1. TbAu2TlAs2 in No. 194, (0001) slab: r²SCAN specific surface energy 0.25 J m-2
2. Co2Ge3SbO12 in No. 4: r²SCAN+U site magnetic moment (max.) 0.86 μ_B, μ0M 0.00 T, energy of the lowest non-ferromagnetic order relative to the ferromagnetic state -7 meV per magnetic atom
3. Mo6Ni16As7 in No. 225: r²SCAN ρ_calc 9.45 g/cc, energy relative to the most stable decomposition products 15 meV per atom, cohesive energy of the solid 4.61 eV atom⁻¹, density of states at the Fermi energy 0.65 per eV per atom
4. Ti4Au4C3 in No. 164: r²SCAN E_f -0.67 eV atom⁻¹
5. AcSn3 in No. 221: r²SCAN E_f -0.49 eV atom⁻¹
6. NdSI in Pca21: r²SCAN+rVV10 (remark: 4f moments left out) magnetic moment per atom 0.00 Bohr magnetons per atom
7. double perovskite Ca3TeO6, (10-1) slab: r²SCAN specific surface energy 1.41 J m-2
8. Cs2BaAu4 in No. 71: r²SCAN E_f -0.50 eV atom⁻¹
9. TlCdO(OH)2F in No. 4, (101) slab: r²SCAN+rVV10 (remark: about 1.0 eV more on a face of like energy) ionization energy (IE) calculated with a semilocal XC functional 6.31 eV, EA (semi-local DFT) 5.07 eV
10. Ta2ReFeAl2 in No. 63, (101) slab: r²SCAN specific surface energy 2.46 J m-2
11. LaAgOS in No. 129: a fit to the RPA's screening (on r²SCAN's bands) inverse range of the dielectric screening 1.38 Å⁻¹
12. MgRu8Ga23 in C2/m: r²SCAN K0 119 GPa
13. Au2InAlS4 in No. 121, (116) slab: r²SCAN+rVV10 (remark: perhaps lowered by a distortion) specific surface energy 0.33 J m-2
14. GaNb3O9 in Pc: r²SCAN ρ_calc 5.37 g/cc, cohesive energy of the solid 6.33 eV atom⁻¹
15. KSr7Ir4Ta4O24 in P-4, (111) surface: r²SCAN specific surface energy 1.60 J m-2
16. ScHfTi2N4 in R-3m: r²SCAN calculated band gap Eg 0.00 eV